First-principles data

GaAs, interstitial Ag atom (Ag_{i}); HSE06; shortest Ag–Ga bond length, q = +1: 2.61 Å